First-principles data

With r²SCAN+rVV10, we obtain for InP3 [R-3m] a net magnetization of 0.00 μB/atom. Calculations on Cs2Sn2S3 [I213] with r²SCAN+rVV10 yield a net magnetization of 0.00 μB/atom. With r²SCAN+rVV10, we obtain for hexagonal Li<sub>2</sub>CuAl [No. 194] a net magnetization of 0.00 μB/atom. With r2SCAN, we obtain for trigonal TiNiP<sub>8</sub> [No. 163] a net magnetization of 0.00 μB/atom.